DFT-PBEsol predicts that La2Sn5 [Cmmm, No. 65] (structure optimized with r2SCAN, axes chosen so that b > c > a) has an areal ballistic conductance for transport normal to the (111) plane of 0.314 ×10¹⁵ S/m².

r²SCAN with spin–orbit coupling gives SrZn5 [P6/mmm, No. 191] (r2SCAN-relaxed structure) an areal ballistic conductance for transport normal to the (0001) plane of 0.587 ×10¹⁵ S/m², an areal ballistic conductance for transport normal to the (10-10) plane of 0.535 ×10¹⁵ S/m², an areal ballistic conductance for transport normal to the (11-20) plane of 0.562 ×10¹⁵ S/m² and an areal ballistic conductance for transport normal to the (10-11) plane of 0.642 ×10¹⁵ S/m².

DFT-PBEsol gives ScRh3C [Pm-3m, No. 221] (r2SCAN-relaxed structure) (remark: its Fermi surface is small, so slight doping could change this greatly) an areal ballistic conductance for transport normal to the (001) plane of 0.0498 ×10¹⁵ S/m², an areal ballistic conductance for transport normal to the (110) plane of 0.0458 ×10¹⁵ S/m² and an areal ballistic conductance for transport normal to the (111) plane of 0.0456 ×10¹⁵ S/m².

DFT-r2SCAN predicts that Heusler LiPd2Ge (r2SCAN-relaxed structure) (remark: the lattice has imaginary phonons at 295 K in one or more functionals) has an areal ballistic conductance for transport normal to the (001) plane of 0.962 ×10¹⁵ S/m², an areal ballistic conductance for transport normal to the (110) plane of 0.949 ×10¹⁵ S/m² and an areal ballistic conductance for transport normal to the (111) plane of 0.959 ×10¹⁵ S/m².

DFT-r2SCAN predicts that Pd5TlSe [P4/mmm] (r2SCAN structure) has an areal ballistic conductance for transport normal to the (001) plane of 0.365 ×10¹⁵ S/m², an areal ballistic conductance for transport normal to the (100) plane of 0.357 ×10¹⁵ S/m², an areal ballistic conductance for transport normal to the (110) plane of 0.400 ×10¹⁵ S/m², an areal ballistic conductance for transport normal to the (101) plane of 0.382 ×10¹⁵ S/m² and an areal ballistic conductance for transport normal to the (111) plane of 0.398 ×10¹⁵ S/m².

LAK predicts that C54 TiGe2 [Fddd] (r2SCAN structure, axes a < b < c) has an areal ballistic conductance for transport normal to the (111) plane of 0.546 ×10¹⁵ S/m².

DFT-HSE06 predicts that NaPd3O4 [Pm-3n] (r2SCAN structure) has an areal ballistic conductance for transport normal to the (001) plane of 0.294 ×10¹⁵ S/m², an areal ballistic conductance for transport normal to the (110) plane of 0.336 ×10¹⁵ S/m² and an areal ballistic conductance for transport normal to the (111) plane of 0.363 ×10¹⁵ S/m².

LAK predicts that cubic Laves phase CaPd2 (r2SCAN-relaxed structure) has an areal ballistic conductance for transport normal to the (001) plane of 0.401 ×10¹⁵ S/m², an areal ballistic conductance for transport normal to the (110) plane of 0.404 ×10¹⁵ S/m² and an areal ballistic conductance for transport normal to the (111) plane of 0.401 ×10¹⁵ S/m².

DFT-PBEsol gives Ca2AgSi3 [Fmmm, No. 69] (r2SCAN-relaxed structure, a < b < c) an areal ballistic conductance for transport normal to the (001) plane of 0.111 ×10¹⁵ S/m², an areal ballistic conductance for transport normal to the (100) plane of 0.163 ×10¹⁵ S/m², an areal ballistic conductance for transport normal to the (010) plane of 0.100 ×10¹⁵ S/m², an areal ballistic conductance for transport normal to the (110) plane of 0.131 ×10¹⁵ S/m², an areal ballistic conductance for transport normal to the (101) plane of 0.147 ×10¹⁵ S/m² and an areal ballistic conductance for transport normal to the (011) plane of 0.102 ×10¹⁵ S/m².

r²SCAN with spin–orbit coupling gives LaIrIn2 [Cmcm] (r2SCAN structure, axes a < c < b) an areal ballistic conductance for transport normal to the (111) plane of 0.373 ×10¹⁵ S/m².

LAK gives delta-Ni3Sb (structure optimized with r2SCAN, axes chosen so that b > c > a) an areal ballistic conductance for transport normal to the (001) plane of 0.863 ×10¹⁵ S/m², an areal ballistic conductance for transport normal to the (100) plane of 0.980 ×10¹⁵ S/m², an areal ballistic conductance for transport normal to the (010) plane of 0.748 ×10¹⁵ S/m², an areal ballistic conductance for transport normal to the (110) plane of 0.927 ×10¹⁵ S/m², an areal ballistic conductance for transport normal to the (101) plane of 0.963 ×10¹⁵ S/m² and an areal ballistic conductance for transport normal to the (011) plane of 0.803 ×10¹⁵ S/m².

r²SCAN with spin–orbit coupling gives PtAg3 [Pm-3m, No. 221] (r2SCAN-relaxed structure) an areal ballistic conductance for transport normal to the (001) plane of 0.655 ×10¹⁵ S/m², an areal ballistic conductance for transport normal to the (110) plane of 0.693 ×10¹⁵ S/m² and an areal ballistic conductance for transport normal to the (111) plane of 0.686 ×10¹⁵ S/m².

LAK predicts that YIr3B2 [P6/mmm, No. 191] (r2SCAN-relaxed structure) has an areal ballistic conductance for transport normal to the (0001) plane of 0.601 ×10¹⁵ S/m², an areal ballistic conductance for transport normal to the (10-10) plane of 0.342 ×10¹⁵ S/m², an areal ballistic conductance for transport normal to the (11-20) plane of 0.344 ×10¹⁵ S/m² and an areal ballistic conductance for transport normal to the (10-11) plane of 0.552 ×10¹⁵ S/m².

r²SCAN with spin–orbit coupling gives C14 Laves phase Na2Ba [P63/mmc, No. 194] (r2SCAN-relaxed structure) (remark: a lower, magnetic state may exist) an areal ballistic conductance for transport normal to the (0001) plane of 0.138 ×10¹⁵ S/m², an areal ballistic conductance for transport normal to the (10-10) plane of 0.205 ×10¹⁵ S/m², an areal ballistic conductance for transport normal to the (11-20) plane of 0.211 ×10¹⁵ S/m² and an areal ballistic conductance for transport normal to the (10-11) plane of 0.202 ×10¹⁵ S/m².

LAK gives Rh2Ge [Pnma, No. 62] (crystal structure from r2SCAN, cell edges b, a, c in order of increasing length) an areal ballistic conductance for transport normal to the (111) plane of 0.496 ×10¹⁵ S/m².

DFT-r2SCAN predicts that LaAu2Si2 [I4/mmm, No. 139] (r2SCAN-relaxed structure) has an areal ballistic conductance for transport normal to the (001) plane of 0.433 ×10¹⁵ S/m², an areal ballistic conductance for transport normal to the (100) plane of 0.425 ×10¹⁵ S/m², an areal ballistic conductance for transport normal to the (110) plane of 0.416 ×10¹⁵ S/m², an areal ballistic conductance for transport normal to the (101) plane of 0.430 ×10¹⁵ S/m² and an areal ballistic conductance for transport normal to the (111) plane of 0.423 ×10¹⁵ S/m².